Task: estimate the PET-OMat-S (machine-learned potential) result for Pt₁₀GeSi₄ in C2/m, #12.
Answer: Hill shear modulus 58.93 GPa, modulus of elasticity (Hill average) 160.8 GPa and ν_VRH 0.364

Q: What does rev-vdW-DF2 give for cubic GeSe?
A: The Hill shear modulus is 45.71 GPa, the modulus of elasticity (Hill average) is 110.1 GPa, the second-order elastic constant C11 is 172.7 GPa, the second-order elastic constant C12 is 6.94 GPa, the second-order elastic constant C44 is 29.98 GPa and the ν_VRH is 0.205.

Q: What does PET-OMat-S (machine-learned potential) give for Ni6Au2SnPb11 in Pm?
A: The Hill shear modulus is 22.03 GPa, the modulus of elasticity (Hill average) is 59.27 GPa, the ω_max(Γ) of the simulation cell is 163.6 cm-1, the energy relative to the composition-weighted average of Ni₃AuSn₆ and Ni₃AuPb₆ in their R3̄m forms is 1.183 meV atom⁻¹, the ν_VRH is 0.345 and the polycrystalline longitudinal sound velocity is 2.874 km s⁻¹.

Q: What does PET-OMat-S (machine-learned potential) give for IrNi₅ in Amm2, #38?
A: The Hill shear modulus is 78.38 GPa, the modulus of elasticity (Hill average) is 209.7 GPa, the ν_VRH is 0.338, the polycrystalline longitudinal sound velocity is 5.249 km s⁻¹, the transverse wave speed c_T in a polycrystalline solid is 2.598 km s⁻¹ and the Debye temperature derived from elastic moduli is 383.8 K.

Task: estimate the PET-OMat-S (machine-learned potential) result for SrCuBi in P4/nmm, #129.
Answer: Hill shear modulus 21.36 GPa, modulus of elasticity (Hill average) 54.13 GPa, second-order elastic constant C11 69.01 GPa, second-order elastic constant C12 26.22 GPa, second-order elastic constant C13 24.04 GPa and second-order elastic constant C33 62.52 GPa

Q: What does MACE-MPA-0 (machine-learned potential) give for Ti₃CN₂ in P4/nmm, #129?
A: The Hill shear modulus is 185.7 GPa, the modulus of elasticity (Hill average) is 451.2 GPa, the second-order elastic constant C11 is 503.9 GPa, the second-order elastic constant C12 is 175.8 GPa, the second-order elastic constant C13 is 110.9 GPa and the second-order elastic constant C33 is 570.4 GPa.

Task: estimate the PET-OMAD-S (machine-learned potential) result for Cu4Zn2Si2Te7Se in P1.
Answer: Hill shear modulus 24.01 GPa, modulus of elasticity (Hill average) 63.24 GPa, ω_max(Γ) of the simulation cell 349.6 cm-1, energy relative to the composition-weighted average of Cu₂ZnSiTe₄ and Cu₂ZnSiSe₄ in their P1 forms 7.361 meV atom⁻¹, ν_VRH 0.317 and polycrystalline longitudinal sound velocity 3.946 km s⁻¹

Task: estimate the EAM (force field) result for Co₂Cu₃Al₂ in R3m, #160.
Answer: Hill shear modulus 30.29 GPa, modulus of elasticity (Hill average) 81.14 GPa, second-order elastic constant C11 131.6 GPa, second-order elastic constant C12 60.96 GPa, second-order elastic constant C13 50.01 GPa and second-order elastic constant C33 177.2 GPa